Calculated properties

PdCdMgO<sub>4</sub> (#74) was studied in HSE06, where its calculated E<sub>g</sub>^dir equals 2.39 eV and its calculated E<sub>g</sub>^SOC equals 2.27 eV.
C<sub>10</sub>H<sub>10</sub>O<sub>6</sub> (#2) was studied in HSE06, where its calculated E<sub>g</sub>^dir equals 4.49 eV and its calculated E<sub>g</sub>^SOC equals 4.45 eV.
Within r²SCAN+U, CoNiZnF<sub>6</sub> (#163) is found to have a calculated E<sub>g</sub>^dir of 3.96 eV.
HgNaCsTe<sub>2</sub> (#119) was studied in HSE06, where its calculated E<sub>g</sub>^dir equals 1.12 eV, its calculated E<sub>g</sub>^SOC equals 0.92 eV and its calculated minimum direct band gap with spin-orbit coupling equals 0.92 eV.
Within r²SCAN+U+rVV10, MnHAsO<sub>4</sub>·H<sub>2</sub>O (#4) is found to have a calculated E<sub>g</sub>^dir of 2.95 eV.
Within HSE06, C<sub>11</sub>H<sub>12</sub>N<sub>6</sub>O<sub>3</sub> (#9) is found to have a calculated E<sub>g</sub>^dir of 4.18 eV and a calculated E<sub>g</sub>^SOC of 4.15 eV.
Within HSE06, BiBa<sub>3</sub>Sb (#14) is found to have a calculated E<sub>g</sub>^dir of 0.87 eV, a calculated E<sub>g</sub>^SOC of 0.68 eV and a calculated minimum direct band gap with spin-orbit coupling of 0.74 eV.
NaSbH<sub>2</sub>Cl<sub>8</sub> (#12) was studied in HSE06, where its calculated E<sub>g</sub>^dir equals 3.42 eV, its calculated E<sub>g</sub>^SOC equals 3.42 eV and its calculated minimum direct band gap with spin-orbit coupling equals 3.42 eV.